Calculated properties

- InGaZnO4 (amorphous, quench rate = 3 K/ps), O atom (bonded to 1 In and 2 Ga; 2.52 Å from the defect) at an O vacancy holding two H (charge +2; as one H on metal and a hydroxyl; the missing O was bonded to 2 In and 1 Ga; nearest metals Ga at 1.9 Å, In at 2.0 Å, In at 2.3 Å, Ga at 3.3 Å and Zn at 3.6 Å): LAK on r2SCAN geometries (remark: such values missed their lab check; a learned potential made the glass) ¹⁷O quadrupolar coupling constant C_Q 5.11 MHz